First-principles data

We ran PBE on Al<sub>2</sub>GaInSc<sub>2</sub>N<sub>6</sub> (Amm2) (remark: doubtful: the cell and its end members may not have kept one structure) and found that its ΔH<sub>mix</sub> relative to ScInAlN<sub>3</sub> (I4mm) and ScGaAlN<sub>3</sub> (I4mm) is 15.18 meV atom⁻¹.